Calculated properties

Compound	Space group	System	Method	Result
Fe7Co2Al3	Cm	-	DFT-HSE06	density of states within about 0.4 eV of the Fermi energy 0.319 states/eV per atom; spin polarisation of the electronic states near the Fermi level -28.50 %; maximum site-projected spin moment 2.968 μB
RuPd2NiSi4	Pm	-	r2SCAN+rVV10	density of states within about 0.4 eV of the Fermi energy 0.253 states/eV per atom
Ta2NbMoSe8	Pmm2	-	r2SCAN-L	density of states within about 0.4 eV of the Fermi energy 0.590 states/eV per atom
Ta2As2SO	P-1	-	DFT-PBEsol	density of states within about 0.4 eV of the Fermi energy 0.393 states/eV per atom
Sr9Cd4Bi9	Pbam	-	r2SCAN+D3(BJ)	density of states within about 0.4 eV of the Fermi energy 0.266 states/eV per atom
MoRuSi	Pnma	-	HSEsol+SOC	density of states within about 0.4 eV of the Fermi energy 0.447 states/eV per atom
Ta6CrMo5	Immm	-	HSE12	density of states within about 0.4 eV of the Fermi energy 0.655 states/eV per atom
Ca4In4AsP3	Pm	-	DFT-r2SCAN	density of states within about 0.4 eV of the Fermi energy 0.221 states/eV per atom
Zr2Nb2Cr6CoNi	P2/m	-	r2SCAN+rVV10	density of states within about 0.4 eV of the Fermi energy 1.192 states/eV per atom
Mg8Cu5AuGe2	C2/m	at 4 GPa	DFT-r2SCAN	density of states within about 0.4 eV of the Fermi energy 0.259 states/eV per atom
V2PdAuS4	P312	-	DFT-HSE06	density of states within about 0.4 eV of the Fermi energy 0.281 states/eV per atom
CoPdPt6Ni6	Cm	-	DFT-PBEsol	density of states within about 0.4 eV of the Fermi energy 1.365 states/eV per atom; spin polarisation of the electronic states near the Fermi level -52.17 %; maximum site-projected spin moment 2.024 μB